Calculated properties

Formula  Space group  Case  Theory  Remark  Result
AlCu₆(112̄0) slab  R3̄m, no. 166  5.2 Å thick film  r²SCAN+D3(BJ)-ATM  doubtful  work function 4.3 eV
IrO₆Ru₂  -  (0001)-cut slab, ~8 Å thick ({111} of the parent cubic lattice), outermost O replaced by Se  DFT-r2SCAN  -  density of states within about 0.2 eV of the Fermi level 0.415 states/eV per atom; spin polarisation near the Fermi level -98.39 %; largest spin moment on one atom 1.267 μB
Li5Tl2  R-3m  Ag substituting for Tl, 1 in 8  SevenNet-0 (machine-learned potential)  -  substitution energy 0.2 eV
CaNi₂P₄(010) slab  Fddd, no. 70  9.2 Å thick film  DFT-HSE06  -  work function 4.1 eV